Computed values

We ran DFT-r2SCAN on AgZn₄ [No. 12] and found that its lattice constant a is 9.074 Å, its lattice constant b is 2.815 Å, its lattice constant c is 6.622 Å, its density is 8.315 g/cm³, its mean distance to the nearest neighbour is 2.682 Å and its β of the conventional cell is 119.3 °.
When Sc₃AsTe [No. 11] is calculated with DFT-r2SCAN, the lattice constant a is 6.511 Å, the lattice constant b is 3.975 Å and the lattice constant c is 8.799 Å.
When Ti₂Cr₂C₃ [No. 166] is calculated with DFT-PBEsol, the lattice constant a is 2.935 Å, the lattice constant c is 28.14 Å, the density is 5.595 g/cm³, the mean distance to the nearest neighbour is 2.030 Å and the shortest distance between two atoms is 2.014 Å.
When Sc-site Sn (Sn_Sc) in delafossite ScCuO₂ [No. 166] (1 of 13 replaced) is calculated with DFT-r2SCAN, the lattice constant a is 3.234 Å, the lattice constant c is 17.06 Å, the mean distance from the doped site to its 6 nearest neighbours is 2.215 Å and the change in volume per atom is 1.268 %.
We ran DFT-r2SCAN on N-site S (S_N) in Zr₂TiMo₃N₆ [No. 149] (1 of 18 replaced) (remark: doubtful: the cells may differ in a second way, such as a distortion that only some of them made, so their differences needn't come from the stated change) and found that its lattice constant a is 5.149 Å, its lattice constant c is 5.747 Å, its mean distance from the doped site to its 6 nearest neighbours is 2.406 Å and its change in volume per atom is 3.255 %.
When Al-site Te (Te_Al) in double perovskite Sr₂AlNbO₆ (1 of 4 replaced) is calculated with DFT-r2SCAN, the lattice constant a is 7.902 Å, the mean distance from the doped site to its 6 nearest neighbours is 2.086 Å and the change in volume per atom is 4.478 %.
We ran DFT-PBEsol on Sb substituting for S (site 2 of 2) in MnCr2GeS6 [R3] (1 in 18) and found that its lattice constant a is 6.033 Å, its lattice constant c is 16.05 Å, its mean distance from the doped site to its 4 nearest neighbours is 2.614 Å and its change in volume per atom is 4.107 %.
When Si-site Al (Al_Si) in YPt₂Si [No. 62] (1 of 8 replaced) is calculated with DFT-r2SCAN, the lattice constant a is 7.312 Å, the lattice constant b is 6.939 Å, the lattice constant c is 5.530 Å, the mean distance from the doped site to its 9 nearest neighbours is 2.713 Å and the change in volume per atom is 0.548 %.
When Zr₄ZnGa [No. 97] is calculated with DFT-r2SCAN, the lattice constant a is 6.927 Å and the lattice constant c is 5.034 Å.
When MgScNi [No. 189] is calculated with DFT-r2SCAN, the lattice constant a is 7.021 Å, the lattice constant c is 3.691 Å, the density is 4.045 g/cm³, the mean distance to the nearest neighbour is 2.666 Å and the shortest distance between two atoms is 2.551 Å.
When Zr5Mo [P4/mmm] is calculated with DFT-r2SCAN, the lattice constant a is 3.352 Å and the lattice constant c is 11.65 Å.
We ran DFT-PBEsol on O-site H (H_O) (site 1 of 6) in Bi₂S₃O₁₂ [No. 15] (1 of 24 replaced) and found that its lattice constant a is 18.04 Å, its lattice constant b is 6.841 Å, its lattice constant c is 8.465 Å, its mean distance from the doped site to its nearest neighbour is 1.362 Å and its change in volume per atom is 6.671 %.
We ran DFT-r2SCAN on Ti₃Ge [No. 63] and found that its lattice constant a is 6.088 Å, its lattice constant b is 9.203 Å, its lattice constant c is 4.562 Å, its density is 5.620 g/cm³, its mean distance to the nearest neighbour is 2.692 Å and its shortest distance between two atoms is 2.685 Å.
We ran DFT-r2SCAN on PtTe₂ [No. 164] and found that its lattice constant a is 4.048 Å and its lattice constant c is 5.533 Å. Experimentally, it has a = 4.01, c = 5.2 Å (CdI2 type (C6)).
When Si-site Pb (Pb_Si) in chalcopyrite ZnSiP₂ (doped with 10% lead) is calculated with DFT-HSE06, the lattice constant a is 5.429 Å, the lattice constant c is 10.57 Å, the mean distance from the doped site to its 4 nearest neighbours is 2.540 Å and the change in volume per atom is 2.273 %.
When Ti-site Hf (Hf_Ti) (next to 9 Pd and 5 Ti) in Ti₃Pd₅ [No. 123] (1 of 12 replaced) is calculated with DFT-r2SCAN, the lattice constant a is 3.289 Å, the lattice constant c is 11.47 Å, the mean distance from the doped site to its 14 nearest neighbours is 2.957 Å and the change in volume per atom is 1.024 %.
We ran DFT-PBEsol on a (0001) thin film of Mg₂Sc₃Pd₄ (approximately 9 Å thick, indexed in the unit cell of the ordered structure) and found that its lattice constant a is 4.544 Å, its mean distance to the nearest neighbour is 2.680 Å and its height between the outermost atoms is 7.146 Å.
We ran DFT-r2SCAN on Hg₂Zn₅Se₇ [No. 44] and found that its lattice constant a is 4.086 Å, its lattice constant b is 28.73 Å and its lattice constant c is 5.832 Å.
When Ge-site Ga (Ga_Ge) in CuGeAsS [No. 160] (1 of 13 replaced) is calculated with DFT-r2SCAN, the lattice constant a is 3.836 Å, the lattice constant c is 18.85 Å, the mean distance from the doped site to its 4 nearest neighbours is 2.406 Å and the change in volume per atom is -0.192 %.
We ran DFT-PBEsol on Co-site Ni (Ni_Co) (12-fold site) in antiperovskite Co₄N (1 of 32 replaced) and found that its lattice constant a is 3.669 Å, its mean distance from the doped site to its 12 nearest neighbours is 2.634 Å and its change in volume per atom is -0.053 %.
We ran DFT-r2SCAN on K substituting for Sr in Sr2IrNiO6 [I4/m] (1 in 8) and found that its lattice constant a is 5.518 Å, its lattice constant c is 7.911 Å, its mean distance from the doped site to its 12 nearest neighbours is 2.833 Å and its change in volume per atom is -0.203 %.
We ran DFT-PBEsol on Ni₂In₂Bi [No. 156] and found that its lattice constant a is 4.395 Å, its lattice constant c is 11.28 Å, its density is 9.789 g/cm³, its mean distance to the nearest neighbour is 2.650 Å and its shortest distance between two atoms is 2.594 Å.
We ran DFT-r2SCAN on Mo-site Cr (Cr_Mo) in Ta₃W₃Mo [No. 160] (1 of 4 replaced) and found that its lattice constant a is 4.524 Å, its lattice constant c is 19.49 Å, its mean distance from the doped site to its 14 nearest neighbours is 2.944 Å and its change in volume per atom is -0.776 %.
We ran DFT-r2SCAN on Pb₅SnS₅Se [No. 156] and found that its lattice constant a is 4.229 Å and its lattice constant c is 20.78 Å.
We ran DFT-r2SCAN on Zr-site Ti (Ti_Zr) in ZrNb₃C₂N₂ [No. 123] (1 of 4 replaced) and found that its lattice constant a is 3.158 Å, its lattice constant c is 8.975 Å, its mean distance from the doped site to its 6 nearest neighbours is 2.190 Å and its change in volume per atom is -1.447 %.
When Te-site Be (Be_Te) (4-fold site) in Ga₂Te₅ [No. 87] (1 of 20 replaced) is calculated with DFT-r2SCAN, the lattice constant a is 8.096 Å, the lattice constant c is 6.902 Å, the mean distance from the doped site to its 4 nearest neighbours is 2.681 Å and the change in volume per atom is -1.351 %.
When SrOs₂O₆ [No. 162] is calculated with DFT-PBEsol, the lattice constant a is 5.314 Å, the lattice constant c is 5.106 Å, the density is 7.501 g/cm³ and the mean distance to the nearest neighbour is 2.017 Å.
We ran DFT-HSE06 on P substituting for O (site 2 of 4) in Ga2GeO5 [Pnnm] (1 in 20) and found that its lattice constant a is 8.867 Å, its lattice constant b is 8.098 Å, its lattice constant c is 5.758 Å, its mean distance from the doped site to its 3 nearest neighbours is 2.373 Å and its change in volume per atom is 4.623 %.
We ran DFT-r2SCAN on TaSiC2 [Cm] and found that its lattice constant a is 11.04 Å, its lattice constant b is 3.251 Å and its lattice constant c is 6.149 Å.
When NiCu₂Al₂ [No. 160] is calculated with DFT-r2SCAN, the lattice constant a is 2.682 Å and the lattice constant c is 30.27 Å.
We ran DFT-r2SCAN on AuAg₄Ga [No. 38] and found that its lattice constant a is 4.705 Å, its lattice constant b is 2.920 Å and its lattice constant c is 14.94 Å.
We ran DFT-r2SCAN on In-site Tl (Tl_In) in InGaAl₄Sb₆ [No. 6] (1 of 4 replaced) and found that its lattice constant a is 7.642 Å, its lattice constant b is 4.406 Å, its lattice constant c is 10.80 Å, its mean distance from the doped site to its 4 nearest neighbours is 2.834 Å and its change in volume per atom is 0.210 %.